Compound	Space group	Case	Functional	Remark	Result
HfZrO4	Pc	Al on Hf's site next to W on Hf's site, polar orthorhombic phase, Hf and Zr in alternate (001) planes, charge -2, spin 3/2, about C1 symmetry, nucleus: Zr with 7 O at 2.05 to 2.29 Å, 3.42 Å from the atom with the most spin	DFT-HSE06	hardly checked against measurements for such a metal; the isotropic part is numerically unsure by about 3 MHz; the isotropic part lacks core polarization	isotropic component of the ⁹¹Zr hyperfine tensor -3.93 MHz
amorphous In-Ga-Zn oxide (In:Ga:Zn = 3:2:1)	-	O atom (bonded to 1 In, 1 Ga and 1 Zn; 3.02 Å from the defect) at interstitial H (charge +1; as a hydroxyl; nearest metals Ga at 2.4 Å, Ga at 2.6 Å, Ga at 2.6 Å, In at 2.6 Å and In at 2.9 Å)	DFT-r2SCAN	such values missed their lab check; a learned potential made the glass	¹⁷O NMR quadrupolar coupling parameter C_Q 6.56 MHz; electric field gradient asymmetry parameter 0.56
4H-silicon carbide	-	Mg_{Si}–P_{Si} complex, 4H polytype, charge 0, spin 1/2, on the quasi-cubic site of Si and the quasi-cubic site of Si, about C1 symmetry, nucleus: C with 4 Si at 1.88 to 1.90 Å, 2.87 Å from the atom with the most spin	r2SCAN on HSE06 geometries	in a test radical the isotropic part was over 25% off the all-electron value	isotropic ¹³C hyperfine coupling constant 18.2 MHz; dipolar ¹³C hyperfine coupling constant T (A∥ = a_iso + 2T) 6.53 MHz
reaction Ru(C2H5)Cp(CO)2* → RuCp(CO)2* + C2H5* on Ru(0001) precovered with 5.0 C2H5 per nm²	-	1.59 nm² cell	RPBE//rev-vdW-DF2	the layer rearranges into a higher form than its reference, and a lower one may exist; the search may have missed a lower arrangement of the layer; the reactant is unbound in this method, so this means little	forward activation barrier from the adsorbed reactant 0.59 eV
cubic aluminum antimonide	-	vanadium substitutional on Al	DD-RSH-CAM	this method missed its lab check on levels	ZPL (e⁻ capture at q = 0) 1.06 eV; reorganization energy for electron capture by the q = 0 defect 0.17 eV; average phonon energy ⟨ħω⟩ for electron trapping at a defect of charge 0 26 meV; lower bound on the HR factor for electron capture at charge 0 6.5; classical NMP barrier (e⁻ capture, initial charge state 0) 1.18 eV; luminescence band maximum for radiative capture of an electron by the defect with charge 0 0.89 eV
gas-phase dissociation ZnEt(NMe2)⁺ → ZnEt + NMe2⁺ (rearranged)	-	-	ωB97M-V//ωB97X-D3(BJ)	not checked against measurements; a structure keeps a stray imaginary mode	D(0 K) 1.38 eV
single Mg adatom at a close-packed step on the V(110) surface	-	-	DFT-PBEsol	the same calculation in r2SCAN+rVV10 missed its lab check on barriers; the search for paths was incomplete; a saddle lies slightly off the traced path	upper-terrace surface diffusion activation energy, hop mechanism 0.044 eV; step-edge diffusion barrier (hopping along the step's foot) 0.087 eV; hopping barrier for interlayer transport down the step, measured from the upper-edge site 0.613 eV; step-edge (Ehrlich–Schwoebel) barrier for interlayer hopping, descent saddle minus terrace saddle 0.719 eV; interlayer diffusion barrier by the exchange (push-out) mechanism, from the upper step edge 0.804 eV; step-edge (Ehrlich–Schwoebel) barrier for interlayer exchange, descent saddle minus terrace saddle 0.911 eV
amorphous In-Ga mixed oxide with a molar In-to-Ga ratio of 1:2	-	O atom (neighbours Ga at 1.86 Å (which has 4 O), Ga at 1.88 Å (5 O), In at 2.10 Å (5 O)), defect-free, quenched sample 1, 1 eV broadening, energy scale calibrated to ZnO's measured peak	r2SCAN with half a core hole	not checked against measurements; a learned potential made the glass	peak absorption cross section at the oxygen K edge (1st peak out of 3) 1.00 Mb; X-ray absorption cross-section σ at the 2nd of 3 O K-edge peaks 1.09 Mb; O K-edge absorption cross section at the 3rd of 3 peaks 0.78 Mb
Ti₂CN	I4₁/amd	Mn_{N}, an ordered alloy	PBEsol on r2SCAN geometries	not checked against measurements	solution energy of Mn relative to bulk Mn and N₂ 7.36 eV
InAlP2	P-4m2	interstitial Cu	HSE06 + a hydrogenic model with r2SCAN's band mass	a lower state may be missing; less sure for a partly filled d or f shell; this method missed its lab check	(+/0) thermodynamic transition level above the valence band edge 2.22 eV; (+/0) thermodynamic transition level below the conduction band edge 0.05 eV
baddeleyite-type hafnium oxide	-	N_{O}–Sn_{Hf} complex, charge +2, spin 1/2, on the O site with 3 Hf at a mean 2.08 Å, about C1 symmetry, nucleus: Hf with 6 O at 2.05 to 2.23 Å and 1 N at 2.24 Å, 2.24 Å from the atom with the most spin	DFT-HSE06	-	atomic spin population (Voronoi partitioning) -0.005 electrons; N_p↑ − N_p↓ in the atom's PAW sphere -0.001 electrons; integrated d spin density inside the atomic PAW sphere -0.006 electrons
iron at the Σ5 (210)[001] symmetric tilt grain boundary in fcc copper	-	substituting for Cu 1.1 Å from the boundary plane, one solute atom per 0.86 nm²	DFT-r2SCAN	this method missed its lab check	segregation energy relative to a substitutional site in bulk Cu (negative = favorable segregation) 0.05 eV